First-principles data

Al3MnY [Pnma] was studied in DFT-r2SCAN, where its total magnetic moment per atom equals 0.60 Bohr magnetons per atom.

RhF4 [P21/c] was studied in r²SCAN+rVV10, where its total magnetic moment per atom equals 0.00 Bohr magnetons per atom.

EuNa2O3 [C2/c] was studied in DFT-r2SCAN, where its total magnetic moment per atom equals 0.83 Bohr magnetons per atom.

AuK2O2 [I4/mmm] was studied in DFT-r2SCAN, where its total magnetic moment per atom equals 0.00 Bohr magnetons per atom.

Ni5V [C2/m] was studied in DFT-r2SCAN, where its total magnetic moment per atom equals 0.09 Bohr magnetons per atom.

FeLa3O6 [Cmc2_1] was studied in r²SCAN+U, where its total magnetic moment per atom equals 0.50 Bohr magnetons per atom.

Li5CrBr8 [Cmmm] was studied in r²SCAN+U, where its total magnetic moment per atom equals 0.21 Bohr magnetons per atom.

Ce3PbCs3Te8 [R-3m] was studied in r²SCAN+rVV10, where its total magnetic moment per atom equals 0.07 Bohr magnetons per atom.

Within r²SCAN+U+rVV10, Mn2K3Br3Cl4 [Immm] is found to have a total magnetic moment per atom of 0.00 Bohr magnetons per atom.

Cr2Fe3Si3O12 [Cc] was studied in r²SCAN+U, where its total magnetic moment per atom equals 0.90 Bohr magnetons per atom.

Within DFT-r2SCAN, EuTeO4 [P2] is found to have a total magnetic moment per atom of 1.00 Bohr magnetons per atom.

Within DFT-r2SCAN, PtPd6Mn [Fm-3m] is found to have a total magnetic moment per atom of 0.84 Bohr magnetons per atom.

Sr2ZnCoO2Se2 [P3m1] was studied in DFT-r2SCAN, where its total magnetic moment per atom equals 0.00 Bohr magnetons per atom.

Within DFT-r2SCAN, ZrAm6O12 [R-3] is found to have a total magnetic moment per atom of 1.79 Bohr magnetons per atom.

Within DFT-r2SCAN, TiZnAl [Imma] is found to have a total magnetic moment per atom of 0.00 Bohr magnetons per atom.

Fe3MnO5 [Cmcm] was studied in r²SCAN+U, where its total magnetic moment per atom equals 0.00 Bohr magnetons per atom.

Within r²SCAN+U, PuZnCsCl6 [P312] is found to have a total magnetic moment per atom of 0.56 Bohr magnetons per atom.

V2TaCeO6 [R3] was studied in r²SCAN+U, where its total magnetic moment per atom equals 0.10 Bohr magnetons per atom.

Within DFT-r2SCAN, Ni2Ge3S3 [R-3] is found to have a total magnetic moment per atom of 0.18 Bohr magnetons per atom.

FeCoAl2 [P4/mmm] was studied in DFT-r2SCAN, where its total magnetic moment per atom equals 0.00 Bohr magnetons per atom.

Within r²SCAN+rVV10, C12H16FeN2O8 [P-1] is found to have a total magnetic moment per atom of 0.10 Bohr magnetons per atom.

Within r²SCAN+U+rVV10, Rh2NiF11 [Iba2] is found to have a total magnetic moment per atom of 0.36 Bohr magnetons per atom.

TiAmO3Cl [C2/m] was studied in DFT-r2SCAN, where its total magnetic moment per atom equals 1.00 Bohr magnetons per atom.

Nb2Ti5 [C2/c] was studied in DFT-r2SCAN, where its total magnetic moment per atom equals 0.00 Bohr magnetons per atom.